Simulation summary

Within HSE06 on r²SCAN geometries, an O atom (bonded to 2 Ga and 2 Zn; 2.23 Å from the defect) at an O vacancy holding one H (charge -1; as H on metal; the missing O was bonded to 1 Ga and 3 Zn; nearest metals Ga at 1.6 Å, Zn at 1.6 Å, Ga at 2.0 Å, Ga at 3.2 Å and Ga at 3.3 Å) in amorphous In-Ga-Zn oxide (In:Ga:Zn = 1:3:2) (remark: such values missed their lab check; a learned potential made the glass; it may ionize in a larger cell; metals trap two of the electrons, and in HSE06 such forms are almost never as stable as charge +1) is found to have a C_Q(¹⁷O) of 3.59 MHz.
gaseous Co(MeCp)(CO) (name: carbonyl(methylcyclopentadienyl)cobalt) was studied in ωB97M-V//ωB97X-D3(BJ) (remark: the singlet is spin-contaminated, so the true gap is probably about twice this), where its relative electronic energy of the singlet (triplet = 0) equals 0.55 eV.
antipolar orthorhombic (Pbca) ZrO2 with Ti on 3.12% of the cation sites (stress-free, one quasi-random Zr31TiO64 cell) was studied in DFT-LDA (remark: not checked against measurements), where its pseudocubic lattice parameter, shortest axis equals 4.975 Å, its second-longest pseudocubic lattice parameter equals 5.022 Å and its largest pseudocubic lattice parameter equals 5.202 Å.
The reaction Ru(tmm)(CO)3 → Ru(tmm)(CO)2* + CO (Ru(tmm)(CO)3 = tricarbonyl(trimethylenemethane)ruthenium) at a full inhibitor layer of HCOOH (bound by HCOOH + NH2* → CHO2* + NH3; 4.3 per nm²), less one molecule per cell, on a-Si3N4 with 4.3 NH2/nm² and 4.3 NH/nm² (lateral cell area 1.16 nm², under 10 Pa of gas) was studied in transition-state theory on HSE06-D3(BJ)//r²SCAN+rVV10 (remark: not checked against measurements; an unconfirmed saddle; its edge-sharing tetrahedra may be unusually reactive; one patch of a glass that a learned potential made; the slab has a lower form; with estimated vibrations), where its log10(k/s⁻¹) from the adsorbed state at 250 °C equals -2.2.
Within RPBE + dilute-defect thermodynamics, trigonal Pd2Al3 [P-3m1, No. 164] (0.2 at% Al above stoichiometry) (remark: the same calculation in r2SCAN missed its lab check on diffusion in compounds; a lower path may exist) is found to have an apparent basal-plane diffusion activation energy at 300 °C, Al antisite–vacancy complex mechanism, formation plus migration of 2.08 eV, an apparent basal-plane diffusion activation energy at 300 °C, Pd antisite–vacancy complex mechanism, formation plus migration of 5.34 eV and an effective activation energy for divacancy-mediated diffusion in the basal plane at 300 °C (formation + migration) of 3.34 eV.
Within B2GP-PLYP-D3(BJ)//ωB97X-D3(BJ), the gas-phase EI fragmentation NHBr2 + e⁻ → [NHBr]⁺ + Br + 2e⁻ (remark: not checked against measurements; a ground state's spin is unsure) is found to have a thermochemical onset at 0 K of 11.73 eV.
An In atom (bonded to 6 O; 3.90 Å from the defect) at an O vacancy (charge 0; the missing O was bonded to 2 In and 1 Zn; nearest metals In at 1.7 Å, In at 2.0 Å, Zn at 2.6 Å, Ga at 3.4 Å and Ga at 3.7 Å) in InGaZnO4 in the amorphous state was studied in r2SCAN meta-GGA (remark: such values missed their lab check, which had only other elements; a learned potential made the glass), where its ¹¹⁵In C_Q equals 176 MHz and its EFG asymmetry parameter η equals 0.83.
Within HSE06 + Boltzmann transport with a constant relaxation time, hexagonal LaMgCu2 [P6_3/mmc, No. 194] (at the r2SCAN equilibrium geometry) (remark: the same calculation in r2SCAN missed its lab check on Hall coefficients for a constant mean free path; so anisotropic that a polycrystal's value can lie far from the mean) is found to have a low-field Hall coefficient R0 for H ∥ a at T = 295 K of 1.96 ×10⁻¹⁰ m³/C, an ordinary part of the weak-field Hall coefficient at 295 K for H//c (RH < 0 if electron-like) of 1.22 ×10⁻¹⁰ m³/C and an orientation-averaged normal Hall coefficient at 295 K (low field, negative for n-type conduction) of 1.72 ×10⁻¹⁰ m³/C.
gaseous Mo(N(SiH3)2)Cl4 was studied in ωB97M-V//ωB97X-D3(BJ), where its 2S + 1 of the lowest-energy spin state equals 2.
Within RPBE//r²SCAN+rVV10, the ligand transfer F* + AlCl(CH3)2 → Cl* + AlF(CH3)2, which hands Cl to a top Al atom (originally bonded to 3 O and 3 F; already with 2 Cl in place of as many F) on fluorinated α-Al2O3(0001) with 15.3×10¹⁴ F/cm² (surface unit cell of 1.37 nm²) (remark: r2SCAN+rVV10 missed its lab check on barriers; a lower path may exist; a surface atom is also pulled from its site; the product has a lower form) is found to have a largest cumulative energy rise from any state to a later one on the reaction and desorption pathway of 2.04 eV.
An N atom (in C8H25HfN4; bonded to 2 C and Hf, and to Hf of the surface) of reacted Hf(NMe2)4 (turned into C8H25HfN4 (with H from the slab, on Hf and O)) on amorphous HfO2 with a surface OH density of 6.7 nm⁻² (at a coverage of 0.84/nm²) was studied in r²SCAN ΔSCF on r²SCAN+rVV10 geometries (remark: its lab check passed, but had no case like this; one small patch, and a learned potential made the glass; other products may be lower), where its N 1s core-electron binding energy (CEBE) from the adsorbate-free substrate's vacuum level on a scale anchored to one measured line equals 402.43 eV.
Si-H bond oxidation by aqueous HO2⁻ (SiGe cluster model Si(GeH3)F2-H) (reactants plus 3 explicit H2O, etchant conc. 1 M, multistep oxidative route) was studied in LC-ωPBE-D3(BJ)/SMD//B3LYP-D4 (remark: this method missed its lab check), where its G_rel of the reactant complex (RC) at 25 °C, with the infinitely separated reactants set to zero equals 17.0 kJ/mol, its G_rel of the intermediate (adduct, 25 °C, separated reactants as reference) equals -43.3 kJ/mol, its Gibbs free energy of TS2 (H–O formation, Si–H and O–O cleavage, H transfer) relative to the separated reactants at 25 °C equals 47.6 kJ/mol and its Gibbs free energy change from the separated reactants to the product complex at 25 °C equals -498.2 kJ/mol.
Within rev-vdW-DF2, an adlayer of cod on Ru(0001) (1.59 nm² cell, cod: 1,5-cyclooctadiene) (remark: a forced packing, past saturation) is found to have a work function for an areal density of 3.8 adsorbates per nm² of 3.76 eV, a mean net charge per adsorbate from Bader analysis, coverage 3.8 per nm² of -0.35 e, a work function for an areal density of 4.4 adsorbates per nm² of 3.67 eV and a mean net charge per adsorbate from Bader analysis, coverage 4.4 per nm² of -0.36 e.
Within HSE06 on r²SCAN geometries, a Ga atom (neighbours O at 1.83, 1.88 and 1.89 Å; H at 1.71 Å; nearest metal Zn at 2.63 Å; 1.71 Å from the defect) at an O vacancy holding two H (charge +2; as one H on metal and a hydroxyl; the missing O was bonded to 1 In, 1 Ga and 1 Zn; nearest metals Ga at 1.8 Å, Zn at 2.1 Å, In at 2.1 Å, Ga at 3.0 Å and Zn at 3.6 Å) in amorphous In-Ga-Zn oxide (In:Ga:Zn = 2:1:1) (remark: such values missed their lab check; a learned potential made the glass; includes a lasting rearrangement of the glass) is found to have a NQCC C_Q for Ga-71 of 19.4 MHz and an EFG asymmetry parameter η of 0.65.
Within r2SCAN meta-GGA, alpha-MoGe2 (r2SCAN-relaxed structure, b < a < c) is found to have an average carrier speed at the Fermi level of 3.47 ×10⁵ m/s.
Within r²SCAN+rVV10 + harmonic transition-state theory on rescaled r²SCAN geometries and vibrations, H migration by the interstitial mechanism in Nb [Im-3m] (no tunneling, under 1 bar of H2, as if the solution stayed dilute and no compound formed) (remark: the same calculation in r2SCAN missed its lab check on activation energies; rough, as the barrier is comparable to kT; beyond the dilute limit, so only a formal value) is found to have a log10 P (permeability in atoms/m/s, T = 100 °C) of 23.8, a log10 P (permeability in atoms/m/s, T = 400 °C) of 21.8 and a log10 P (permeability in atoms/m/s, T = 800 °C) of 20.8.
The reaction Mg-O + H2O → Mg-OH + H-O of one molecule with one Mg-O bond in amorphous MgAl2O4 (lowest found in a search over such bonds) was studied in PBE0-D3(BJ) on r²SCAN+rVV10 geometries (remark: the same calculation in r2SCAN+rVV10 missed its lab check on reaction energies; a learned potential made the glass; the search is unsure in glasses with a metal; includes a lasting rearrangement of the glass), where its energy of reaction from the separated gas molecule and glass, negative when energetically favored equals -0.87 eV.
AlEt3 adsorbed on bare β-Ga2O3(010) (coverage 0.73 per nm², reacted: split into AlC4H10 (on Ga and O) and C2H5 (on Ga), 1 Al-C bond opened) was studied in ωB97M-V//r²SCAN+rVV10 (remark: not checked against measurements; counts from the monomer, though the vapour can be largely dimers; the surface is metastable, as it has a lower form; other products may be lower), where its E_ads for reactive adsorption from the gas phase (negative if exothermic) equals -5.28 eV.
Si at an W site in a-WSi2 (site-averaged) was studied in PBEsol on r²SCAN geometries (remark: not checked against measurements; a learned potential made the glass; some hops differ from the host atom's; the glass settled further at some sites; sites were chosen for an easy hop of the host's atom), where its impurity–vacancy binding energy with a neighboring V_W (positive values mean attraction) equals 0.63 eV and its ΔQ relative to W self-diffusion (ΔEm − Eb, vacancy mechanism, Eb > 0 for attraction) equals -1.65 eV.
gaseous AgCl(CO) (name: carbonylchlorosilver) was studied in ωB97X-D3(BJ), where its distance between Ag and Cl equals 2.266 Å, its distance between Ag and C equals 2.018 Å and its C–Ag–Cl valence angle equals 180 °.
Al substituting for Sc at the Σ5 (210)[001] symmetric tilt grain boundary in L1_2-Al3Sc (boundary-plane supercell of 1.12 nm² containing one antisite atom) was studied in DFT (PBEsol) (remark: not checked against measurements; the antisite atom relaxes over 1 Å off that site), where its lowest segregation energy, referenced to a substitutional site in bulk Al3Sc (negative values favour segregation) equals -0.37 eV.
the rock-salt TiN(001) / fcc Al(111) junction (listed from the bottom up, matched at 10:12 surface cells, strained by up to 3%, close-packed rows parallel) was studied in LAK + Landauer transport (remark: the same calculation in r2SCAN missed its lab check on sharp joins of pure metals; an idealized interface), where its ASR (area-specific resistance) equals 1.08 fΩ m², its average interface reflection coefficient for electrons coming from the TiN below equals 53.6 %, its average electron reflection coefficient, incident from the top Al equals 60.1 % and its area-normalised Landauer conductance, G/A equals 0.5267 ×10¹⁵ S/m².
Within ωB97X-D3(BJ), gaseous SiMe(OH) (name: hydroxo(methyl)silicon) is found to have a zero point energy (ZPE) of 1.367 eV, a smallest harmonic wavenumber of 60 cm^-1 and a highest harmonic vibrational frequency of 3898 cm^-1.
Within rev-vdW-DF2//PBE0-D3(BJ), the gas-phase reaction Zn(C2H5)F → ZnHF + C2H4 (remark: not checked against measurements) is found to have an enthalpy change for the reaction at 298 K of 102.3 kJ/mol.